Mg3 Sc1 (space group Imm2, no. 44) by DFT-PBEsol -> density of states within about 0.4 eV of the Fermi energy 0.907 states/eV per atom, mixing energy relative to Sc and Mg in the P63/mmc structure 21.43 meV/atom
Ca1 Pb3 (space group Pm-3m, no. 221) by r2SCAN+rVV10 (remark: doubtful) -> density of states within about 0.4 eV of the Fermi energy 0.423 states/eV per atom